Calculated properties

Task: estimate the r2SCAN result for Li2NiSi (space group F-43m).
Answer: density 3.67 g/cm^3, energy above the lowest-energy combination of other phases 37 meV/atom, cohesive energy 3.46 eV atom⁻¹ and density of states at the Fermi level 0.40 per eV per atom

Q: What does r2SCAN give for CoBe4C (space group Cmcm)?
A: The density is 3.88 g/cm^3, the energy above the lowest-energy combination of other phases is 41 meV/atom, the cohesive energy is 4.80 eV atom⁻¹ and the density of states at the Fermi level is 0.09 per eV per atom.

Task: estimate the r2SCAN result for LuZn2GaO5 (space group P6_3/mmc).
Answer: density 7.02 g/cm^3, energy above the lowest-energy combination of other phases 35 meV/atom and cohesive energy 5.07 eV atom⁻¹

Task: estimate the PBE result for KSmSe4 (space group P4/nbm).
Answer: density 4.94 g/cm^3 and energy above the lowest-energy combination of other phases 1 meV/atom

Q: What does PBE give for TeS (space group P3_121)?
A: The density is 4.31 g/cm^3, the energy above the lowest-energy combination of other phases is 76 meV/atom and the cohesive energy is 2.66 eV atom⁻¹.

Q: What does r2SCAN give for Mg7Au (space group C2/m)?
A: The density is 3.62 g/cm^3, the energy above the lowest-energy combination of other phases is 69 meV/atom, the cohesive energy is 2.07 eV atom⁻¹ and the density of states at the Fermi level is 0.34 per eV per atom.

Task: estimate the PBE result for Pb2IF3 (space group P-3m1).
Answer: density 7.72 g/cm^3, energy above the lowest-energy combination of other phases 74 meV/atom and cohesive energy 3.65 eV atom⁻¹

Task: estimate the r²SCAN+rVV10 result for AgHgOI (space group Pmma).
Answer: density 7.79 g/cm^3 and cohesive energy 2.34 eV atom⁻¹